Calculated properties

- tetragonal Al₃CuFe₂(110) (space group P4/mmm), 4.1 Å slab: HSE06 computed band gap Eg 0.00 eV
- ullmannite-type IrSbSe (space group P213): rSCAN (remark: doubtful: it includes the strain energy of another functional's geometry) formation energy per atom -0.54 eV/atom
- Al₄CoRh₅, (110)-oriented film, thickness of about 8 Å, with substitution of the outermost Al by Cu: r²SCAN work function φ 4.82 eV
- PbBrI (space group Pnma): GW (G0W0@r2SCAN) computed lowest direct bandgap 3.664 eV